At the HSE06 with spin-orbit coupling level, AuInTe2 (space group I-42d) shows an E_g(HSE06) − E_g(HSE06+SOC) of 0.21 eV.
At the HSE06 with spin-orbit coupling level, NiSiP2 (space group P-4m2) shows an E_g(HSE06) − E_g(HSE06+SOC) of 0.00 eV.
According to HSE06 with spin-orbit coupling, rock salt lanthanum antimonide (space group Fm-3m) has an E_g(HSE06) − E_g(HSE06+SOC) of 0.00 eV.
At the HSE06 with spin-orbit coupling level, La2SnTe3 (space group P-4m2) shows an E_g(HSE06) − E_g(HSE06+SOC) of 0.10 eV.
At the HSE06 with spin-orbit coupling level, Sc2CuGa3 (space group I-42d) shows an E_g(HSE06) − E_g(HSE06+SOC) of 0.00 eV.
At the HSE06 with spin-orbit coupling level, Na2TlBi (space group Fm-3m) shows an E_g(HSE06) − E_g(HSE06+SOC) of 0.31 eV.